DFT results

According to r2SCAN+U+rVV10, CsMn$_{2}$Br$_{6}$ [C2/m] has an electron effective mass of 3.00 mₑ.
At the DFT-r2SCAN level, TlGe3TaO9 [P-6c2] shows a Ge–O nearest-neighbor distance of 1.73 Å, a Ta–O nearest-neighbor distance of 1.97 Å and a Tl–O nearest-neighbor distance of 2.98 Å.